Simulation summary

[DFT-r2SCAN] Ce2(CN2)N2 (space group P-3m1), for T = 300 K: median τ of heat-carrying phonons along the κ_max direction = 10 ps
[DFT-r2SCAN] Rb4CuSi2O7 (space group P-1), at 300 K: median relaxation time τ of the heat carriers = 2.7 ps
[DFT-r2SCAN] α-Cu2P2O7 (space group C2/c), at 300 K: median τ of heat-carrying phonons along the κ_max direction = 3.6 ps
[DFT-r2SCAN] LiB(OH)4 (space group Pbca), for T = 300 K: median relaxation time τ of the heat carriers = 7.0 ps
[r2SCAN+rVV10] Cu(HSeO3)2 (space group P21/c), for T = 300 K: median lifetime of heat-carrying phonons along the direction of lowest thermal conductivity = 12 ps
[r2SCAN+U] eldfellite-type NaV(SO4)2, for T = 300 K: median τ of heat-carrying phonons along the κ_max direction = 1.3 ps
[DFT-r2SCAN] Ca(N3)2 (space group Fddd), for T = 300 K: median relaxation time τ of the heat carriers = 2.2 ps
[DFT-r2SCAN] AgRu(SO4)2 (space group C2/m), at 300 K: median τ of heat-carrying phonons along the κ_max direction = 0.84 ps
[DFT-r2SCAN] RbAu(SO4)2 (space group P-1), for T = 300 K: median τ of heat-carrying phonons along the κ_max direction = 1.8 ps
[DFT-r2SCAN] Ti2O(PO4)2 (space group P-1), for T = 300 K: median lifetime of heat-carrying phonons along the direction of lowest thermal conductivity = 3.3 ps
[DFT-r2SCAN] CsPt(SO4)2 (space group P-1), at 300 K: median τ of heat-carrying phonons along the κ_max direction = 2.8 ps
[DFT-r2SCAN] BaB2S3O13 (space group Pnma), for T = 300 K: median τ of heat-carrying phonons along the κ_max direction = 2.8 ps
[r2SCAN+rVV10] Mg3Si4O10(OH)2 (space group P-1), at 300 K: median lifetime of heat-carrying phonons along the direction of lowest thermal conductivity = 28 ps